DFT results

1. BaSn(BO3)2 (R-3c, no. 167): r2SCAN meta-GGA net moment 0.00 μB/atom
2. Cs2Ta4O11 (P3m1, no. 156): DFT (PBEsol) net moment 0.00 μB/atom
3. LuRhPdBi (F-43m): r2SCAN meta-GGA net moment 0.00 μB/atom
4. Na2NiTcO4 (P2/c, no. 13): r2SCAN+U net moment 0.00 μB/atom
5. LaLuAl2O6 (R3): r2SCAN meta-GGA net moment 0.00 μB/atom
6. CsTl2VO4 (Imm2, no. 44): r2SCAN+rVV10 net moment 0.00 μB/atom
7. BeAlO(BO3) (P21, no. 4): HSE06 hybrid DFT net moment 0.00 μB/atom
8. Rb2Sr2Ir2O9 (P-3m1, no. 164): r2SCAN meta-GGA net moment 0.00 μB/atom
9. LiSmSe2 (R-3m): r2SCAN+rVV10 (remark: 4f moments left out) net moment 0.00 μB/atom
10. NaH2PO4·H2O (Pna21): r2SCAN meta-GGA net moment 0.00 μB/atom
11. LaMgAl2 (I41/amd, no. 141): r2SCAN meta-GGA net moment 0.00 μB/atom
12. TlAuSe (Cmcm, no. 63): DFT (PBE) net moment 0.00 μB/atom
13. Li4BeTeI4 (P3m1, no. 156): r2SCAN meta-GGA net moment 0.00 μB/atom
14. Li2BrCl3 (R-3m, no. 166): r2SCAN meta-GGA net moment 0.00 μB/atom
15. LaAlSiH (I41md, no. 109): r2SCAN meta-GGA net moment 0.00 μB/atom
16. Y2MnInO6 (Pmc21, no. 26): r2SCAN+U net moment 0.00 μB/atom
17. SrGaSn (P63/mmc, no. 194): DFT (PBE) net moment 0.00 μB/atom
18. KTaS3 (P63mc): r2SCAN+rVV10 net moment 0.00 μB/atom
19. titanium monoxide (Pm-3m, no. 221): DFT (PBE) net moment 0.00 μB/atom
20. Ba2B6O11 (Fdd2, no. 43): r2SCAN meta-GGA net moment 0.00 μB/atom
21. La2Cu2Ga (P4/mbm, no. 127): r2SCAN meta-GGA net moment 0.00 μB/atom
22. Tl2PbTe2 (R-3m, no. 166): r2SCAN+rVV10 net moment 0.00 μB/atom
23. rhombohedral iron(III) fluoride: r2SCANh net moment 0.00 μB/atom
24. SrB4O7 (Pmn21): HSE06 hybrid DFT net moment 0.00 μB/atom